Computed values

crystal & functional & valence band offset ΔE$_{v}$ (positive if lower in RbCl) [eV] & conduction band offset ΔE$_{c}$ (positive if lower in RbCl) [eV] \\
\hline
TiO$_{2}$(100) (P4$_{2}$/mnm)/cubic RbCl(100) heterojunction & r2SCAN+rVV10 with HSE06 band edges & -0.48 & -3.40 \\